Simulation summary

| crystal | symmetry | system | method | volume [Å³/atom] |
|---|---|---|---|---|
| Zr-Ru-Au-Zn compound ZrRuAuZn | Pmmm | - | PBEsol | 15.9 |
| Heusler AlCo2Ta | - | -0.75% [110] uniaxial strain | PBEsol | 12.7 |
| AlZn2NO2 | Cmc2_1 | - | r2SCAN+D3(BJ) | 11.2 |
| calcium iridium oxide (CaIr2O6) | P-31m | - | r²SCAN | 13.0 |